Q: What does r2SCAN+rVV10 give for one Hf atom on free-standing monolayer 1T-PtS2 with two S vacancies, one in each face and as close as they can be (at the transition state for passing through)?
A: The atom-to-midplane distance of the sheet is 0.66 Å, the Bader charge of Hf is 2.04 e, the site-projected moment of Hf (Hirshfeld scheme) is 0.00 μB, the total magnetisation is 0 μB, the nearest-neighbor Hf–S distance is 2.38 Å and the nearest-neighbor Hf–Pt distance is 2.46 Å.

Task: estimate the ωB97M-V//ωB97X-D3(BJ) result for the gas-phase ion-pair formation e⁻ + SiMe3(OH) → SiMe2(OH)⁺ + CH3⁻ + e⁻ (remark: not checked against measurements).
Answer: thermochemical threshold at 0 K 10.01 eV